DFT results

* rhombohedral CaMgTe2 (R-3m, No. 166): first-order quasi-harmonic phonons in HSE06 (with r2SCAN's k-mesh correction) degree of cancellation of the positive part of the thermal expansion by negative-γ phonon modes at 300 K with the HSE06 hybrid functional 0.00 %